Computed values

Calculations on tetragonal LiTiHf2O6 (I4/m) with r2SCAN meta-GGA yield a cell volume per atom of 10.0 Å³ per atom.
With PET-OMat-S+D3(BJ) (machine-learned potential), we obtain for Cd4SeTeS2 (Amm2) a cell volume per atom of 28.3 Å³ per atom.